First-principles data

| compound | space group | system | method | result |
|---|---|---|---|---|
| (11-20)-oriented Mo4 Nb2 W3 surface | P-3m1 | 4.5 Å film | r2SCAN | density of states within about 0.2 eV of the Fermi level 0.868 states/eV per atom |
| (11-20)-oriented C2 In1 S1 Sc4 surface | P-6m2 | 5.0 Å film | r2SCAN | work function 3.33 eV |
| (100)-oriented Co1 Mg1 Zn12 surface | C2/m | 10.4 Å film | HISS | calculated band gap 0.00 eV |
| Pb5HgTe6 | C2/m | (010) surface, 6.8 Å film | HSE06 | calculated band gap 0.25 eV |
| Al2 Fe1 | Fddd | - | HSE06 | calculated gap between filled and empty levels 0.785 eV |
| ordered Sn$_{0.5}$Ge$_{0.5}$S$_{0.5}$Te$_{0.5}$ | Pm | - | rev-vdW-DF2 | hole mass (harmonic mean over directions) 0.228 m_e |
| ordered Sr$_{0.5}$Ca$_{1.5}$IrAuIn$_4$ | Cm | - | r2SCAN | density 8.409 g/cm³; mean distance to the nearest neighbour 2.835 Å; lattice constant a 8.928 Å; lattice constant b 15.75 Å; lattice constant c 5.801 Å; β of the conventional cell 112.7 ° |
| Ga1 La1 Se2 | Pmn2$_1$ | neutral point defect H$_\text{i}$, 32-atom cell | r2SCAN | largest shift of a host atom 0.932 Å |
| SrIrSi | P4/nmm | - | r2SCAN+SOC | density of states within about 0.2 eV of the Fermi level 0.457 states/eV per atom |
| La1 Sn4 Y3 | Cm | - | PBEsol | volume 27.7 Å³ per atom |
| (001)-oriented Ba1 Ca1 Pt1 surface | P4/nmm | 16.1 Å film | r2SCAN | density of states within about 0.2 eV of the Fermi level 0.388 states/eV per atom |
| ordered Mg$_{0.5}$Cd$_{0.5}$Se$_{0.25}$Te$_{0.75}$ | C2 | - | r2SCAN | lattice constant a 9.040 Å; lattice constant b 12.79 Å; lattice constant c 9.032 Å |
| ordered LaIr$_2$Ge$_{1.5}$Si$_{0.5}$ | C222 | point defect Al$_\text{Ge}$ (4-fold site), 1 in 9 | SG4 | density of states within about 0.4 eV of the Fermi level 0.546 states/eV per atom |
| Ca1 Ir1 P1 | - | (100) surface slab, about 8 Å thick (on the ordered crystal's own axes), with Ba for the outermost Ca | HISS | net magnetic moment 0.06 μB per atom |
| Al4 Cu2 Rh1 | Cmmm | neutral point defect Cu$_\text{Rh}$, 42-atom cell | mBEEF | density of states within about 0.4 eV of the Fermi level 0.215 states/eV per atom |
| (100)-oriented Br2 Li4 O1 surface | I4/mmm | 5.8 Å film | r2SCAN | calculated smallest direct gap 4.369 eV |